Computed values

clean Cu(111) compared with amorphous HfO₂ with an OH density of 6.7 nm⁻², initial uptake of HfI4 after the inhibitor trimethoxy(propyl)silane (100 Pa; a layer with a one-molecule gap in each cell wherever it stays), precursor partial pressure 10 Pa by transition-state theory on r²SCAN+rVV10 (no better than guessing on published processes) (remark: this method missed its lab check on sticking probabilities; first steps on ideal surfaces, not a film's selectivity; one patch of a glass that a learned potential made; the limits are for a further step that takes 1 s or no time; this approach missed its lab check on selectivity) => lower limit of log10 of the uptake rate on Cu(111) over that on HfO2 (150 °C) 0.0, upper limit of log10 of the uptake rate on Cu(111) over that on HfO2 (150 °C) 3.1